DFT results

When Sc2V3O8 [C2/m] is calculated with GGA-PBEsol, the bulk modulus B is 188 GPa. We ran HSE on BaSbAsP [C2] and found that its calculated electronic band gap is 0.00 eV. When Hf2VN2 [C2/m, no. 12] is calculated with GGA-PBEsol, the DOS within ~0.4 eV of EF is 0.427 states/eV per atom, the Voigt–Reuss–Hill shear modulus is 144.0 GPa, the Young's modulus E in the Hill approximation is 357.7 GPa, the ω_max(Γ) of the simulation cell is 663.8 cm^-1, the ν (Hill average) is 0.242 and the longitudinal sound speed in the polycrystalline material is 5.989 km/s. When a (010)-oriented surface of YRh2Bi2 [Pmmn, no. 59] (4.7 Å film) is calculated with GGA-PBEsol, the work function Φ is 3.56 eV. We ran HISS on a gold-on-iridium substitution (Au_Ir) in Cu3Au-type VIr3 (1 in 24) and found that its DOS within ~0.4 eV of EF is 0.377 states/eV per atom. We ran sX-LDA on a thin film exposing the (0001) face of AcAt3 (about 12 Å thick) and found that its E_vac − E_CBM is 3.31 eV. We ran GGA-PBEsol on a calcium-on-tin substitution (Ca_Sn) in SnS2 [I4_1/amd, no. 141] (1 in 8) and found that its ΔE_sub is -0.40 eV. We ran MGGAC on Hf3GaN2 [P63/mmc] and found that its DOS within ~0.4 eV of EF is 0.329 states/eV per atom. We ran DFT-LDA on a (100)-oriented surface of MnNiCu2 [I4/mmm, no. 139] (5.3 Å film) and found that its magnetic moment per atom is 1.05 Bohr magnetons per atom. We ran BEEF-vdW on a cadmium-on-tin substitution (Cd_Sn) (4-fold site) in Ca2Pt4ZnSn3 [C222, no. 21] (1 in 9) (remark: doubtful: it includes the strain energy of another functional's geometry) and found that its ΔE_sub is 0.58 eV. When the (110) surface of YNb2Ru3 [P4/mmm] (6.7 Å film) is calculated with PET-OMAD-S (machine-learned potential), the γ_surf is 1.97 J m⁻². When KAgReBr3Cl3 [P1, no. 1] is calculated with GGA-PBEsol, the formation enthalpy is -0.83 eV atom⁻¹. When a neutral missing oxygen atom (v_O) (site 1 of 3) in K2TaNbO6 [Imm2, no. 44] (30-atom cell, from the pure elements) is calculated with GGA-PBEsol, the E_f is 5.39 eV. We ran PET-MAD-S 1.6 (machine-learned potential) on neutral copper on the iridium site (Cu_Ir) in IrAgCu6 [P4/mmm, no. 123] (32-atom cell, from the pure elements) and found that its E_f is -0.25 eV. When a neutral missing iron atom (v_Fe) in beta-LiFePO4 (28-atom cell) is calculated with GGA-PBEsol, the M_tot per cell is 14 μ_B and the largest local spin magnetic moment μ_spin is 3.844 μ_B. When HfZr5Ru4 [P4/mmm] is calculated with r2SCAN-L, the DOS within ~0.4 eV of EF is 0.603 states/eV per atom. We ran HSE12s on a (100)-oriented surface of Ti2Ni2Al [P4/mbm, no. 127] (6.7 Å film) (remark: doubtful: it includes the strain energy of another functional's geometry) and found that its γ_surf is 2.49 J m⁻². When an iron-on-gallium substitution (Fe_Ga) (site 1 of 2) in InGa2AlAs4 [Pmm2, no. 25] (1 in 8) is calculated with GGA-PBEsol (remark: doubtful: the moment doesn't fit the electron count, so bands are partly filled on this k-mesh), the M_tot per cell is 4.185 μ_B and the largest local spin magnetic moment μ_spin is 3.018 μ_B. When neutral gallium on the yttrium site (Ga_Y) in SrYZn2Ga2 [P-3m1, no. 164] (24-atom cell, from the pure elements) is calculated with GGA-PBEsol, the E_f is 2.39 eV. We ran r2SCAN+SOC on a phosphorus-on-antimony substitution (P_Sb) (site 2 of 4) in In4AlAsSb4 [Imm2, no. 44] (1 in 12) (remark: doubtful: it includes the strain energy of another functional's geometry) and found that its ΔE_sub is -0.18 eV. We ran HSE on BiSbV2O8 [I-4] and found that its calculated electronic band gap is 2.80 eV. We ran HSE on a (010)-oriented surface of Hg2Zn2S3Se [Cm, no. 8] (10.0 Å film) and found that its γ_surf is 0.24 J m⁻². We ran HSE on a (110)-oriented surface of Ta2WMo3N4 [P4mm, no. 99] (4.2 Å film) and found that its DOS within ~0.2 eV of EF is 0.581 states/eV per atom. When TaPd2Zn [P4/mmm, no. 123] is calculated with r2SCAN+SOC, the DOS within ~0.2 eV of EF is 0.462 states/eV per atom and the mean magnitude of the group velocity on the Fermi surface is 5.455 10⁵ m/s.